Simulation summary

| Formula | Case | Theory | Remark | Initial-state contribution to the O 1s binding energy shift from the average over O atoms in the defect-free film [eV] | Change in the atom's initial-state O 1s binding energy on introducing the defect [eV] |
|---|---|---|---|---|---|
| InGaZnO₄ (amorphous, low density, 5.53 g/cm³) | O atom (bonded to 1 Ga and 2 Zn; 3.88 Å from the defect) at an O vacancy (charge +2; the missing O was bonded to 1 In, 1 Ga and 2 Zn; nearest metals Ga at 2.4 Å, In at 2.5 Å, Zn at 2.5 Å, Zn at 2.8 Å and Ga at 3.2 Å) | DFT (r2SCAN) | not checked against measurements; a learned potential made the glass; without the cell's charged background, about 0.2 eV higher per unit of positive charge; with the core hole its sign may differ | -0.06 | 0.06 |
| a-In–Ga–Zn–O with cation ratio In:Ga:Zn = 1:2:1 | O atom (bonded to 3 Ga; 3.97 Å from the defect) at interstitial H (charge -1; as H on metal; nearest metals Zn at 1.5 Å, Ga at 2.1 Å, In at 3.3 Å, Zn at 3.4 Å and Ga at 3.5 Å) | DFT (r2SCAN) | not checked against measurements; a learned potential made the glass; usually not the lowest form at this charge; includes a lasting rearrangement of the glass; without the cell's charged background, about 0.2 eV higher per unit of positive charge; with the core hole its sign may differ | 0.40 | 0.13 |
| a-In–Ga–Zn–O with cation ratio In:Ga:Zn = 3:1:2 | O atom (bonded to 2 In and 2 Zn; 3.52 Å from the defect) at interstitial H (charge -1; as a hydroxyl; nearest metals Ga at 2.4 Å, In at 2.6 Å, In at 2.7 Å, Zn at 3.3 Å and In at 3.6 Å) | DFT (r2SCAN) | not checked against measurements; a learned potential made the glass; it may ionize in a larger cell; metals trap two of the electrons, and in HSE06 such forms are almost never as stable as charge +1; without the cell's charged background, about 0.2 eV higher per unit of positive charge; with the core hole its sign may differ | -0.20 | 0.02 |
| amorphous ternary oxide containing indium and zinc in a mole ratio of 1 to 2 | O atom (bonded to 2 In and 2 Zn; 3.80 Å from the defect) at interstitial H (charge +1; as a hydroxyl; nearest metals Zn at 2.4 Å, Zn at 2.6 Å, Zn at 2.6 Å, In at 2.7 Å and In at 2.8 Å) | DFT (r2SCAN) | not checked against measurements; a learned potential made the glass; without the cell's charged background, about 0.2 eV higher per unit of positive charge; with the core hole its sign may differ | 0.41 | 0.16 |
| amorphous ternary oxide containing indium and zinc in a mole ratio of 1 to 1 | O atom (bonded to 2 In and 2 Zn; to 2 In and 3 Zn without the defect; 2.92 Å from the defect) at an O vacancy (charge +2; the missing O was bonded to 1 In and 3 Zn; nearest metals Zn at 2.0 Å, Zn at 2.2 Å, Zn at 2.5 Å, In at 2.6 Å and Zn at 3.4 Å) | DFT (r2SCAN) | not checked against measurements; a learned potential made the glass; without the cell's charged background, about 0.2 eV higher per unit of positive charge; with the core hole its sign may differ | 0.18 | 0.08 |
| non-crystalline In₂O₃ | O atom (bonded to 4 In; 2.45 Å from the defect) at an O vacancy holding one H (charge +1; as H on metal; the missing O was bonded to 4 In; nearest metals In at 2.0 Å, In at 2.1 Å, In at 2.4 Å, In at 2.4 Å and In at 3.7 Å) | DFT (r2SCAN) | not checked against measurements; a learned potential made the glass; without the cell's charged background, about 0.2 eV higher per unit of positive charge; with the core hole its sign may differ | 0.47 | 0.44 |
| amorphous In-Zn oxide (In:Zn = 2:1) | O atom (bonded to 3 In; 3.28 Å from the defect) at an O vacancy holding one H (charge +1; as H on metal; the missing O was bonded to 3 In; nearest metals In at 2.0 Å, In at 2.1 Å, In at 2.8 Å, In at 3.3 Å and In at 3.7 Å) | DFT (r2SCAN) | not checked against measurements; a learned potential made the glass; without the cell's charged background, about 0.2 eV higher per unit of positive charge; with the core hole its sign may differ | -0.22 | 0.20 |
| amorphous In-Ga-Zn oxide (In:Ga:Zn = 1:4:1) | O atom (bonded to 1 In and 2 Ga; 3.70 Å from the defect) at an O vacancy (charge +2; the missing O was bonded to 2 In and 1 Ga; nearest metals Ga at 2.2 Å, In at 2.5 Å, In at 2.6 Å, Ga at 3.1 Å and In at 3.4 Å) | DFT (r2SCAN) | not checked against measurements; a learned potential made the glass; without the cell's charged background, about 0.2 eV higher per unit of positive charge; with the core hole its sign may differ | 0.35 | 0.17 |
| a-In–Ga–Zn–O with cation ratio In:Ga:Zn = 2:1:2 | O atom (bonded to 3 Zn; 3.29 Å from the defect) at an O vacancy holding two H (charge +2; as one H on metal and a hydroxyl; the missing O was bonded to 2 In and 2 Zn; nearest metals In at 2.2 Å, In at 2.6 Å, Zn at 2.7 Å, Zn at 3.0 Å and In at 3.8 Å) | DFT (r2SCAN) | not checked against measurements; a learned potential made the glass; the structure isn't a minimum in HSE06; without the cell's charged background, about 0.2 eV higher per unit of positive charge; with the core hole its sign may differ | -0.02 | -0.12 |
| amorphous Ga-Zn oxide (Ga:Zn = 1:1) | O atom (bonded to 1 Ga and 3 Zn; to 1 Ga and 2 Zn without the defect; 2.78 Å from the defect) at interstitial H (charge +1; as a hydroxyl; nearest metals Zn at 2.4 Å, Zn at 2.4 Å, Zn at 2.5 Å, Ga at 2.6 Å and Ga at 2.7 Å) | DFT (r2SCAN) | not checked against measurements; a learned potential made the glass; includes a lasting rearrangement of the glass; without the cell's charged background, about 0.2 eV higher per unit of positive charge; with the core hole its sign may differ | -0.16 | 0.22 |
| amorphous In-Ga-Zn oxide (In:Ga:Zn = 5:1:6) | O atom (neighbours Zn at 2.07 Å (which has 5 O), In at 2.12 Å (5 O), Zn at 2.13 Å (4 O), In at 2.19 Å (5 O); 2.44 Å from the defect) at an O vacancy holding one H (charge +1; as H on metal; the missing O was bonded to 1 In and 3 Zn; nearest metals Zn at 1.8 Å, In at 2.1 Å, Zn at 2.4 Å, Zn at 2.4 Å and In at 3.6 Å) | DFT (r2SCAN) | not checked against measurements; a learned potential made the glass; without the cell's charged background, about 0.2 eV higher per unit of positive charge; with the core hole its sign may differ | 0.19 | 0.55 |
| a-In–Ga–Zn–O with cation ratio In:Ga:Zn = 2:1:1 | O atom (bonded to 1 In and 2 Ga; 3.72 Å from the defect) at interstitial H (charge -1; as H on metal; nearest metals Zn at 1.7 Å, Zn at 1.8 Å, In at 2.1 Å, In at 3.1 Å and In at 3.3 Å) | DFT (r2SCAN) | not checked against measurements; a learned potential made the glass; usually not the lowest form at this charge; without the cell's charged background, about 0.2 eV higher per unit of positive charge; with the core hole its sign may differ | -0.31 | -0.04 |